Computed values

Within r2SCAN meta-GGA, Mg substituting for Si in a stack of amorphous SiO2 sandwiched between Ru(0001) electrodes, with 1.1 nm⁻² of excess O (z = 2.8 Å from the electrode's outer plane, interface 1, 4 O coordination, 10.5×10¹³ cm⁻²) (remark: one site in one model; not checked against measurements) is found to have a formation energy at the electrode's Fermi level (against hcp Mg and Si) of 0.74 eV.

Ti on Zr's site in a stack of monoclinic ZrO2(010) between TiN(001) electrodes with 5.5 more O per nm² (3.1 Å from the electrode's outer plane at interface 1, in the monoclinic ZrO2, at a site bonded to 7 O, 9.2×10¹³ per cm²) was studied in DFT (PBEsol) (remark: one site in one model; not checked against measurements), where its formation energy at the electrode's Fermi level (against hcp Ti and hcp Zr) equals 1.32 eV.

an N vacancy in a stack of orthorhombic Hf0.5Zr0.5O2 between TiN(111) electrodes (3.5 Å deep in the electrode from interface 1, site with 6 Ti nearest neighbours, areal density 6.3×10¹³ cm⁻²) was studied in LAK (remark: one site in one model; not checked against measurements), where its formation energy at the Fermi energy of the electrode, using the N2 molecule as the chemical potential reference equals 2.94 eV.

Ti_Hf in an amorphous-HfO2 stack between TiN(001) electrodes carrying 5.2×10¹⁴ additional O per cm² (2.6 Å from the outermost atomic plane of the electrode at interface 1, coordinated by 1 N and 7 O, 8.6×10¹³ cm⁻²) was studied in HSE06 hybrid DFT (remark: one site in one model; a hybrid's energy for a metal is a doubtful reference; not checked against measurements), where its formation energy at the electrode's Fermi level (against hcp Ti and hcp Hf) equals 1.70 eV.